Calculated properties

## HfZr3 (space group P63/mmc)
DFT-LDA results
DOS near EF (about ±0.4 eV): 1.028 states/eV per atom

## KYS2 (space group R-3m), (11-20) surface, 8.1 Å film
SCAN results
CBM depth below vacuum: 2.0 eV

## ordered Sn0.25Si0.75C (space group P-43m), Ga_Sn, 1 out of 8
HSE06+D3(BJ) results
remark: doubtful
total spin magnetic moment of the cell: 1 μB

## TiVRuC (space group P-3m1), Ir_Ru, with 25% iridium
DFT-LDA results
DOS near EF (about ±0.4 eV): 0.694 states/eV per atom